First-principles data

Calculations on CaSnSiS4 [Pnma] with r²SCAN+rVV10 with independent particles and HSE06's gap, where absorption reaches 1 per μm (remark: by direct transitions alone, 0.30 eV above the indirect gap) yield a photon energy at which absorption reaches 1 per μm of 2.81 eV.
Calculations on KICl2 [R-3m] (gap: HSE06, wavelength: 589, thickness: 500) with PBE with independent particles and HSE06's gap, where absorption reaches 1 per μm yield a photon energy at which absorption reaches 1 per μm of 3.56 eV.
Calculations on InHfBr3F2 [Cm] with r²SCAN+rVV10 with independent particles and G0W0's gap, where absorption reaches 1 per μm (remark: by direct transitions alone, 0.70 eV above the indirect gap) yield a photon energy at which absorption reaches 1 per μm of 5.36 eV.
Calculations on Ag₂BaS₂ [R-3m] with r²SCAN+rVV10 with independent particles and r²SCAN+rVV10's gap, where absorption reaches 1 per μm (remark: by direct transitions alone, 0.19 eV above the indirect gap) yield a photon energy at which absorption reaches 1 per μm of 1.32 eV.
Calculations on ternary skutterudite Rh₂Ge₃S₃ [R-3] with an independent-particle absorption spectrum (r²SCAN, shifted to HSE06's gap) (remark: by direct transitions alone, 0.29 eV above the indirect gap) yield a photon energy at which absorption reaches 1 per μm of 1.43 eV.
With r²SCAN+rVV10 with independent particles and HSE06's gap, where absorption reaches 1 per μm, we obtain for LiBaP [P4/nmm] a photon energy at which absorption reaches 1 per μm of 0.80 eV.
Calculations on MgCd3Se4 [I-42m] with r²SCAN with independent particles and rev-vdW-DF2's gap, where absorption reaches 1 per μm yield a photon energy at which absorption reaches 1 per μm of 0.99 eV.
Calculations on RbCu2TaS4 [Pma2] with r²SCAN with independent particles and HSE06's gap, where absorption reaches 1 per μm (remark: by direct transitions alone, 0.34 eV above the indirect gap) yield a photon energy at which absorption reaches 1 per μm of 3.43 eV.
With r²SCAN+rVV10 with independent particles and r²SCAN+rVV10's gap, where absorption reaches 1 per μm, we obtain for ZrIn₂Br₆ [Fm-3m] (remark: by direct transitions alone, 0.32 eV above the indirect gap) a photon energy at which absorption reaches 1 per μm of 3.04 eV.
Calculations on GaNbO4 [C2/m] with r²SCAN with independent particles and HSE06's gap, where absorption reaches 1 per μm (remark: by direct transitions alone, 0.38 eV above the indirect gap) yield a photon energy at which absorption reaches 1 per μm of 5.50 eV.
Calculations on ThTe2Br2 [C2/m] with an independent-particle absorption spectrum (r²SCAN+D4, shifted to HSE06's gap) (remark: by direct transitions alone, 0.98 eV above the indirect gap) yield a photon energy at which absorption reaches 1 per μm of 1.90 eV.
With r²SCAN with independent particles and vdW-DF-cx's gap, where absorption reaches 1 per μm, we obtain for BaHgOTe [Cmc21] a photon energy at which absorption reaches 1 per μm of 0.75 eV.
Calculations on MoZnO₄ [P2/c] with r²SCAN with independent particles and HSE06's gap, where absorption reaches 1 per μm yield a photon energy at which absorption reaches 1 per μm of 3.64 eV.
With r²SCAN+rVV10 with independent particles and HSE06's gap, where absorption reaches 1 per μm, we obtain for AuPO₄ [C2/c] a photon energy at which absorption reaches 1 per μm of 3.79 eV.
Calculations on Cs₇S₄I₈ [C222] (gap: own, wavelength: 589, thickness: 500) with r²SCAN+rVV10 with independent particles and r²SCAN+rVV10's gap, where absorption reaches 1 per μm (remark: 0.64 eV above the gap) yield a photon energy at which absorption reaches 1 per μm of 2.53 eV.
Calculations on Sr₂TiO₆Te [R3] with r²SCAN with independent particles and HSE06's gap, where absorption reaches 1 per μm (remark: by direct transitions alone, 0.45 eV above the indirect gap) yield a photon energy at which absorption reaches 1 per μm of 4.16 eV.